Simulation summary

With LDA, we obtain for α-quartz SiO2 [P3121] (remark: doubtful: it includes the strain energy of another functional's geometry) a ΔE relative to P6222 of -11.41 meV per atom.
With MACE-MPA-0 (machine-learned potential), we obtain for CO2 (carbon dioxide) [P4_2/mnm] a ΔE relative to P6222 of 654.9 meV per atom.
Calculations on SnO2 [P3221] with r2SCAN (remark: doubtful: it includes the strain energy of another functional's geometry) yield a ΔE relative to P6222 of -85.31 meV per atom.
With r2SCAN, we obtain for alpha-quartz GeO2 [P3221] (remark: doubtful: it includes the strain energy of another functional's geometry) a ΔE relative to P6222 of -84.54 meV per atom.
With PET-OMat-S (machine-learned potential), we obtain for WSi2 [Fm-3m] a ΔE relative to P6222 of 788.1 meV per atom.
Calculations on TiO2 [Fd-3m] with PBE (remark: doubtful: it includes the strain energy of another functional's geometry) yield a ΔE relative to P6222 of -10.94 meV per atom.
Calculations on Mg2 Ni1 [I4/mcm] with TPSS (remark: doubtful: it includes the strain energy of another functional's geometry) yield a ΔE relative to P6222 of 3.64 meV per atom.
With PBEsol, we obtain for SiSe2 (silicon diselenide) [P3_121] a ΔE relative to P6222 of -136.8 meV per atom.
With PBE, we obtain for TaSi2 (tantalum disilicide) [Fm-3m] (remark: doubtful: it includes the strain energy of another functional's geometry) a ΔE relative to P6222 of 912.7 meV per atom.
With PBEsol, we obtain for LuPO4 (lutetium phosphate) [P2_1/c] a ΔE relative to P6222 of -1.05 meV per atom.